formula, symmetry, case, functional, remark, result
tetragonal B2V3, "P4/mbm, tetragonal", +1.6% biaxial strain in the (001) plane, DFT (LDA), -, electronic density of states near the Fermi level (within about 0.2 eV) 0.401 states/eV per atom
cubic Ni3W, "Pm-3n, cubic", -, TASK, -, electronic density of states near the Fermi level (within about 0.2 eV) 0.204 states/eV per atom
PbWSSe3, Pm, -, r2SCAN+rVV10, -, electronic density of states near the Fermi level (within about 0.2 eV) 0.226 states/eV per atom
tetragonal CoGa4Pd3Sr2, "P-4m2, tetragonal", -, DFT-PBEsol, doubtful: it relaxed to a cell whose proportions differ from the given one's by over 8%, electronic density of states near the Fermi level (within about 0.2 eV) 0.572 states/eV per atom; spin polarization ratio near the Fermi energy 3.55 %; largest local spin magnetic moment μ_spin 0.116 Bohr magnetons
monoclinic InTe4Zr2, "P2/m, monoclinic", -, DFT-PBEsol, -, electronic density of states near the Fermi level (within about 0.2 eV) 0.470 states/eV per atom; shear modulus (VRH average) 18.67 GPa; isotropic Young's modulus in the Voigt–Reuss–Hill (VRH) scheme 45.98 GPa; ν (Hill average) 0.231; polycrystalline longitudinal sound velocity 2.975 km s⁻¹; shear sound speed (polycrystalline) 1.759 km s⁻¹
Ca2MnBiO6, C2/m, -, v2-sregTM, -, electronic density of states near the Fermi level (within about 0.2 eV) 0.215 states/eV per atom; spin polarization ratio near the Fermi energy 14.24 %; largest local spin magnetic moment μ_spin 2.734 Bohr magnetons
NbTiSe4, Cmmm, -, hybrid DFT (HSE06), -, electronic density of states near the Fermi level (within about 0.2 eV) 0.392 states/eV per atom
tetragonal CrB, I41/amd, at 10 GPa, LAK, -, electronic density of states near the Fermi level (within about 0.2 eV) 0.462 states/eV per atom